HSE06@PBE gives rock salt RbH (001) (Fm-3m) (11.9 Å thick) an ionization potential (IP) of 4.20 eV. rSCAN gives a Bi$_\text{Te}$ center in a sheet of GaTe (1 of 18 replaced) an ionization potential (IP) of 5.36 eV. PBE predicts that ordered In$_{0.2}$Al$_{0.8}$P$_{0.6}$As$_{0.4}$ (11-20) (R3m) (8.0 Å thick) has an ionization potential (IP) of 5.50 eV. PBEsol gives alpha-Li$_{2}$O (111) (10.6 Å thick) an ionization potential (IP) of 3.97 eV. PBEsol+D3(BJ) predicts that the (110) surface of chalcopyrite BeSnAs2 (I-42d) (7.9 Å film) has an ionization potential (IP) of 4.99 eV. PW91 predicts that a slab model of the (001) surface of Al$_{2}$Si$_{2}$O$_{7}$ (approximately 9 Å thick, indexed in the ordered unit cell, with Ga on the outermost Al sites) has an ionization potential (IP) of 6.81 eV. PBE gives the (0001) surface of InCu3O2 (R-3m) (6.5 Å film) an ionization potential (IP) of 4.73 eV. HSE06@PBE gives an ultrathin sheet of SnAsSe$_{3}$ (R-3) (2-layer-thick film) an ionization potential (IP) of 5.41 eV. PBE0@PBE gives the (10-10) surface of wurtzite SiGe (P63mc) (10.3 Å film, hydrogen-capped) an ionization potential (IP) of 5.10 eV. HSE06@PBE gives a (10-10) film of GaN (about 11 Å thick, with In for the outermost Ga) an ionization potential (IP) of 5.60 eV. HSE06@PBE predicts that an ultrathin sheet of ordered W$_{0.5}$Mo$_{0.5}$Se$_{2}$ (C2/m) (1-layer-thick film) has an ionization potential (IP) of 5.32 eV. PBE gives the (111) surface of cuprite-type Ag2O (Pn-3m) (10.7 Å film) an ionization potential (IP) of 4.85 eV. PBE predicts that InGaNAs (11-20) (P3m1) (5.7 Å thick) has an ionization potential (IP) of 5.12 eV. r2SCAN+D3(BJ) predicts that ThCr2Si2-type BaZn$_{2}$As$_{2}$ (101) (11.7 Å thick) has an ionization potential (IP) of 4.62 eV. HSE06+D3(BJ) gives CdHg$_{2}$Te$_{3}$ (010) (Imm2) (13.8 Å thick) an ionization potential (IP) of 5.45 eV. r2SCAN predicts that Mg$_{2}$AsI (11-20) (R3m) (11.2 Å thick) has an ionization potential (IP) of 5.14 eV. PBEsol gives a sheet of PtSe2 an ionization potential (IP) of 5.73 eV. LDA gives Pb$_{3}$S$_{2}$Se (010) (Immm) (9.0 Å thick) an ionization potential (IP) of 4.65 eV. PBE gives an ultrathin sheet of BiSbTe$_{3}$ an ionization potential (IP) of 5.08 eV. PW91 gives ordered PbS$_{0.2}$Se$_{0.4}$Te$_{0.4}$ (11-20) (R3m) (8.8 Å thick) an ionization potential (IP) of 4.67 eV. rev-vdW-DF2 gives an ultrathin sheet of SnHfO$_{3}$ (R-3) (2-layer-thick film) an ionization potential (IP) of 5.22 eV. PBE predicts that Sc$_{5}$InN$_{6}$ (100) (C2/m) (9.6 Å thick) has an ionization potential (IP) of 3.54 eV. PBE gives a (001) film of CaBr2 (about 11 Å thick) an ionization potential (IP) of 6.38 eV. PBE predicts that beta-InGaO$_{3}$ (100) (6.3 Å thick) has an ionization potential (IP) of 6.75 eV.